Q: What does DD-PBE0 on HSE06 geometries give for Y substituting for Zr next to F substituting for O in monoclinic ZrO2 (P2_1/c, No. 14) (charge +1, spin 1/2, on the O site with 3 Zr at a mean 2.09 Å, about C1 symmetry, nucleus: Zr with 7 O at 2.07 to 2.19 Å, 2.16 Å from the atom with the most spin) (remark: the isotropic part lacks core polarization)?
A: The axial ⁹¹Zr hyperfine coupling b (A∥ = a + 2b) is -0.71 MHz.

Task: estimate the DD-PBE0 on HSE06 geometries result for Ta substituting for Hf next to Sc substituting for Hf in HfZrO4 (Pc, No. 7) (polar orthorhombic phase, Hf and Zr in alternate (001) planes, charge +1, spin 1/2, about C1 symmetry, nucleus: Zr with 7 O at 2.02 to 2.27 Å, 2.27 Å from the atom with the most spin) (remark: the isotropic part lacks core polarization).
Answer: axial ⁹¹Zr hyperfine coupling b (A∥ = a + 2b) 0.39 MHz